First-principles data

DFT-r2SCAN gives MgCdCoAs₂O₈ in P1 (+0.8% biaxial strain in the (001) plane) a largest spin moment on one atom of 2.693 μB.

DFT-r2SCAN gives HoIn₂O₄Cl in P4/mmm (on the lattice of HoBi2O4Cl) a largest spin moment on one atom of 3.892 μB.

DFT-PBEsol predicts that Cr₃Rh₁₃ in Amm2 (remark: doubtful) has a largest spin moment on one atom of 1.233 μB.

DFT-HSE06 gives Mg2CuAs2O8 in P-1 a largest spin moment on one atom of 0.743 μB.

AM05+U gives infinite-layer YNiO₂ in P4/mmm (remark: doubtful) a largest spin moment on one atom of 0.000 μB.

DFT-HSE06 gives PuIn₂ in Cmmm (+2.25% biaxial strain in the (100) plane, other dimensions held) (remark: not the ground state; doubtful: the result may have an error that comes from the set-up or the analysis) a largest spin moment on one atom of 5.043 μB.

DFT (LDA) predicts that Mg2MnSe3 in Imm2 (spins 120° spiral) has a largest spin moment on one atom of 4.036 μB and an energy relative to the parallel start of -65.82 meV per Mn atom.

rev-vdW-DF2 predicts that Mo₂VSe₂Te₄ in P3m1 has a largest spin moment on one atom of 0.857 μB.

DFT-PBEsol predicts that L21 MnCo₂Ge (-3% biaxial strain in the (001) plane) has a largest spin moment on one atom of 2.967 μB, a magnetocrystalline anisotropy (positive for an easy axis) of 0.041 meV/atom, a magnetocrystalline anisotropy per volume (positive for an easy axis) of 0.594 MJ/m³, an orbital moment of the most magnetic element of 0.016 μB, an energy relative to the unstrained cell of 17.44 meV/atom and a mean in-plane stress, positive in tension of -8.138 GPa. Experimentally, unstrained MnCo2Ge (Fm-3m) has an ordered moment of 3.61 μB (for Mn, spin moment, neutron scattering).

DFT-r2SCAN gives NiRhF₆ in R3̄ a largest spin moment on one atom of 1.834 μB.

DD-RSH-CAM predicts that pyrite-type NiF₂ (spins parallel) has a largest spin moment on one atom of 1.866 μB. When NiF2 (rutile, P42/mnm) is measured, the ordered moment is 2 μB (for Ni).

DFT-PBEsol predicts that RuAgF₆ in R3̄ (+2.4% uniaxial strain along [0001]) has a largest spin moment on one atom of 1.978 μB, an energy relative to the unstrained cell of 0.370 meV/atom and a uniaxial stress, positive in tension of 0.405 GPa.